Li₃Mg₂USe₆ [No. 12] / r²SCAN / conduction-band density-of-states effective mass: 8.5 m_0 / conduction band effective density of states Nc at 300 K: 6.2e+20 cm^-3 / separation between the lowest conduction band and the next one of the same spin: 0.00 eV / effective hole mass for density of states calculations: 24 m_0 / effective density of states in the valence band at 300 K: 3e+21 cm^-3 / ΔE to next VB (same spin): 0.05 eV
Ba₂TmO₃F [No. 129] / r²SCAN / conduction-band density-of-states effective mass: 0.80 m_0 / conduction band effective density of states Nc at 300 K: 1.8e+19 cm^-3 / splitting between the lowest and second-lowest conduction bands: 0.44 eV / effective mass of a hole (m*h): 1.5 m_0 / effective hole mass for density of states calculations: 4.1 m_0 / effective density of states in the valence band at 300 K: 2.1e+20 cm^-3